rVV10 run on FeTeMoO6 (space group P21212) (remark: not the ground state) finished: volume = 13.5 Å³ per atom